Crystal, Space group, System, Method, Remark, Result
bare Mo(110), -, "MoO2Cl2 adsorbed on a full inhibitor layer of butylamine (bound by BuNH2 → C4H10N* + ½ H2; 5.9 per nm²), less one molecule per cell,, 1.54 nm² cell", r²SCAN+rVV10, "not checked against measurements; it binds more strongly between the inhibitors; the adsorbed precursor is ionized, so this holds only at about one per cell", molecular adsorption energy (negative if bound) -0.98 eV
sapphire (Al2O3), -, "zirconium dopant on an aluminum site, charge 0, spin 1/2, about C1 symmetry, nucleus: Al with 6 O at 1.80 to 2.00 Å, 3.25 Å from the atom with the most spin", HSE, the isotropic part lacks core polarization, smallest-magnitude principal component of A(²⁷Al) 15.1 MHz; intermediate-magnitude principal value of the ²⁷Al hyperfine tensor 16.2 MHz; ²⁷Al principal hyperfine constant Aii (largest in magnitude) 18.2 MHz
HfI* on Si-terminated HfSi(210) (cell axes b < c < a), -, -, optB88-vdW//rev-vdW-DF2, the same calculation in rev-vdW-DF2 missed its lab check, "formation energy (reference species: Hf(s), HI(g), H2(g)) -1.36 eV"
clean W(110), -, "reaction Hf(OiPr)4 → C12H27HfO4* + H* (by C-H scission; Hf(OiPr)4 = tetraisopropoxohafnium) at a full inhibitor layer of acetic acid (bound by AcOH → C2H3O2* + ½ H2; 7.4 per nm²), less one molecule per cell,, supercell area of 1.48 nm²", rev-vdW-DF2//r²SCAN+rVV10, not checked against measurements, "transition-state energy referenced to the reactants at infinite separation 2.02 eV; ETS − EIS, with the adsorbed state as initial state (IS) 2.66 eV; ETS(inhibited) − ETS(uninhibited), each at its best site 4.78 eV; adsorbed-product state energy with respect to the isolated reactants 1.77 eV"
isolated copper adatom on an unsupported 2H-MoS2 monolayer, -, -, rev-vdW-DF2, not checked against measurements, "defect formation energy in the neutral charge state, with the Cu chemical potential set by fcc Cu 2.19 eV"
Sn3AuNa2, "P63/mmc, no. 194", r2SCAN-optimized geometry, r²SCAN + Boltzmann transport with a constant relaxation time, this method missed its lab check on Hall coefficients for a constant mean free path; the mean Hall coefficient's sign depends on the scattering that is assumed, "normal Hall coefficient at 295 K (low field along a, negative for n-type conduction) 5.21 ×10⁻¹⁰ m³/C; low-field ordinary Hall coeff. (295 K, B ∥ c, n-type negative) 11.9 ×10⁻¹⁰ m³/C; directionally averaged low-field Hall coefficient R0 at T = 295 K 7.44 ×10⁻¹⁰ m³/C"
clean Si(001)-(2×1) surface, -, "band of the bend of SiH bonded to Ge and two Si (2 modes per cell) at the reacting site after the step SiH3CH3(g) → SiH2CH3* + H* (at the two atoms of one dimer (bare Si and bare Ge)), simulation cell of 2.4 nm²", rev-vdW-DF2, not checked against measurements; the product may have lower forms, per-cell infrared absorption intensity for light polarized normal to the surface 0.3 km/mol
amorphous SiO2 with a surface OH density of 4.1 nm⁻², -, "etch step (*O)2SiF2 + COF2(g) → (*O)SiF3 + *OCOF (COF2 breaking the Si-O back bond; once the site has reacted with 1 HF), Si center, neighbors before reaction F (1.57 Å), F (1.58 Å), O (1.59 Å) and O (1.61 Å), scission of the 1.61 Å bond, 1.45 nm² cell", HSE06-D3(BJ)//r²SCAN+rVV10 with a CCSD(T) cluster correction, "r2SCAN+rVV10 missed its lab check on barriers; one patch of a glass that a learned potential made; one site of one small amorphous model; the surface is metastable, as it has a lower form", E(TS) − E(adsorbed reactants) 2.16 eV; ΔE‡ measured from the separated reactants 1.63 eV; Ea (reverse) 2.19 eV
breakup of surface-bound I2 into 2 adsorbed I on NbSi2(10-12) terminated by Si, -, -, rev-vdW-DF2, the saddle is mainly another motion than the bond's breaking, "iodine–iodine distance in the transition structure (bond being broken) 3.03 Å; magnitude of the imaginary frequency at the transition state in the rigid-slab approximation 13 1/cm; Q_ads^TS (Bader, net) -0.41 e; zero-point energy contribution to the forward activation barrier 0.00 eV"
the gas-phase reaction As(SiMe3)Cl2 → AsCl2 + SiMe3, -, -, CCSD(T)//PBE0-D3(BJ), -, DH_298 (bond dissociation enthalpy) 267.9 kJ/mol
gaseous SiCl2BrI⁻, -, "doublet, anion of: bromodichloroiodosilane", ωB97X-D3(BJ), -, Cl-Si-I bond angle 99 °
TiSi2, "Fddd, no. 70", "tantalum dopant on a titanium site, a < b < c", RPBE + defect scattering theory, not checked against measurements, direction-averaged residual resistivity per atomic percent in the dilute limit 1.33 μΩ cm per at.%
amorphous InGaZnO4 of low density (5.24 g/cm³), -, "Zn atom (bonded to 5 O; 2.88 Å from the defect) at interstitial H (charge +1; as a hydroxyl; nearest metals Ga at 2.4 Å, Zn at 2.7 Å, Zn at 2.9 Å, Zn at 2.9 Å and Ga at 3.1 Å)", HSE06 on r²SCAN geometries, such values missed their lab check; a learned potential made the glass, ⁶⁷Zn quadrupolar coupling constant C_Q 26.9 MHz
gas-phase reaction Al(CH3CH(CH2)CH3)2(EtCp) → Al(CH3CH(CH2)CH3)2 + EtCp, -, -, a collision-limit estimate on ωB97M(2)//PBE0-D3(BJ) with Lindemann falloff, not checked against measurements, "common logarithm of an upper bound to k in s⁻¹ at 300 °C, N2 bath gas at 100 Pa -10.4"
Si (Fd-3m) with Bi on 1.56% of the Si sites (7.7×10²⁰ cm⁻³), -, "periodic array of neutral dopants, at the undoped r2SCAN lattice, no spin-orbit coupling", LAK on r²SCAN geometries, not checked against measurements, doping-induced shift of the lowest level of the split conduction band edge -0.094 eV; fraction of conduction-band-edge spectral weight in the lowest of the split levels 85 %; conduction band edge shift ΔEc on doping (second-lowest split level) 0.068 eV; spectral weight carried by the second-lowest level arising from the conduction-band-edge splitting 9 %
2H-WS2 (P63/mmc) substitutionally doped with arsenic to 7.7×10²⁰ cm⁻³ (2.08% of the sulfur sites), -, "charge-neutral periodic doped supercell of the layered bulk, at the pristine r2SCAN+rVV10 lattice parameters", r²SCAN on r²SCAN+rVV10 geometries, not checked against measurements, change in the Fermi level's distance below the VBM on including SOC (rigid bands of the undoped host holding as many holes) -0.001 eV